Calculated properties

We ran PBEsol on FeNi$_4$ (No. 71) (+1.5% biaxial strain parallel to (100)) and found that its V/N is 11 Å³ per atom.